{"compound": "Ge1 O8 Ti3", "space_group": "R3m", "method": "PBEsol", "unit-cell parameter a [Å]": 5.828, "lattice parameter c [Å]": 28.65, "density ρ [g/cm^3]": 2.035, "average nearest-neighbor distance [Å]": 1.776, "shortest bond length from Ti to its first coordination sphere [Å]": 1.799, "longest Ti–X distance (X = first-shell neighbor) [Å]": 1.811}
{"compound": "Cl4 F2 Li3 Sc1", "space_group": "I4/mmm", "method": "PBE0", "calculated minimum direct energy gap [eV]": 6.830}
{"compound": "Mg1 Pb1 Se1 Te1", "space_group": "R3m", "method": "r2SCAN+rVV10+SOC", "direction-averaged hole mass mh (harmonic mean) [m_e]": 0.370}
{"compound": "Cr1 Mo1 Si2", "space_group": "P2₁", "system": "(100) in-plane biaxial strain of -0.8%", "method": "r2SCAN", "unit-cell parameter a [Å]": 4.746, "b [Å]": 4.696, "lattice parameter c [Å]": 4.684, "density ρ [g/cm^3]": 6.495, "average nearest-neighbor distance [Å]": 2.356, "shortest bond length from Cr to its first coordination sphere [Å]": 2.312}
{"compound": "Pd8Ge3Si", "space_group": "P-6m2", "method": "r2SCAN", "average DOS within approximately ±0.4 eV of the Fermi level [states/eV per atom]": 0.425}
{"compound": "Sn4SOSeTe", "space_group": "Pm", "method": "rev-vdW-DF2", "calculated Eg [eV]": 0.29}
{"compound": "Al4 P1 Sb3", "space_group": "Pmm2", "method": "PET-MAD-S 1.6 (machine-learned potential)", "V/N [Å3/atom]": 27.0}
{"compound": "Sr4ZrTi3O12", "space_group": "Pmmm", "system": "-0.5% biaxial strain in the (010) plane", "method": "r2SCAN", "direction-averaged hole mass mh (harmonic mean) [m_e]": 1.320, "strain energy [meV atom⁻¹]": 0.842, "average in-plane stress (σxx + σyy)/2 (tensile > 0) [GPa]": -1.872}
{"compound": "Ag1 La1 O2", "space_group": "P6₃/mmc", "system": "pressurized to 5 GPa", "method": "HSE06@PBE", "calculated Eg [eV]": 4.33}
{"compound": "GaAlAsSb", "space_group": "R3m", "method": "PET-MAD-S 1.6 (machine-learned potential)", "V/N [Å3/atom]": 25.8}
{"compound": "ScTaO4", "space_group": "P-4m2", "method": "PBEsol", "density ρ [g/cm^3]": 7.726, "average nearest-neighbor distance [Å]": 2.015, "unit-cell parameter a [Å]": 3.484, "lattice parameter c [Å]": 5.134, "mean distance d_avg of the 4 nearest atoms from the Sc site [Å]": 2.051}
{"compound": "Al1 Au3 In1 La1", "space_group": "P2/m", "method": "r2SCAN", "remark": "doubtful: it includes the strain energy of another functional's geometry", "ΔHf [eV per atom]": -0.65}